Calculated properties

## In2GaAsSb2 [C2/m, No. 12], C2-ordered, unlike-pair fraction 50%
PET-MAD-S 1.6 (machine-learned potential) results
transverse speed of sound in a polycrystal: 1.754 km/s
elastic Debye temperature: 200.6 K

## SrPbTiSnO6 [P42/mmc, No. 131]
MACE-MPA-0 (machine-learned potential) results
transverse speed of sound in a polycrystal: 3.510 km/s
elastic Debye temperature: 492.8 K

## titanium vanadium carbide TiVC2 [Imma, No. 74]
SevenNet-l3i5 (machine-learned potential) results
transverse speed of sound in a polycrystal: 5.445 km/s
elastic Debye temperature: 846.7 K

## silver cadmium aluminum telluride AgCd2AlTe4 [Amm2, No. 38]
MACE-MPA-0 (machine-learned potential) results
transverse speed of sound in a polycrystal: 1.486 km/s
elastic Debye temperature: 153.0 K

## titanium chromium nitride Ti2CrN3 [C2/c, No. 15]
MACE-MPA-0 (machine-learned potential) results
transverse speed of sound in a polycrystal: 4.600 km/s
elastic Debye temperature: 730.5 K

## ScGeSbTe4 [Cmme]
SevenNet-0 (machine-learned potential) results
transverse speed of sound in a polycrystal: 1.873 km/s
elastic Debye temperature: 197.9 K

## cubic Cu2Se [Fm-3m, No. 225]
LDA results
remark: doubtful
transverse speed of sound in a polycrystal: 0.552 km/s
elastic Debye temperature: 75.96 K
measured: Debye temperature = 235 K (α)

## ST12 Ge
PET-MAD-S 1.6 (machine-learned potential) results
transverse speed of sound in a polycrystal: 2.701 km/s
elastic Debye temperature: 322.6 K
measured: Ge (Fd-3m): transverse speed of sound = 3.1 km/s (293 K), Debye temperature = 374 K (pure)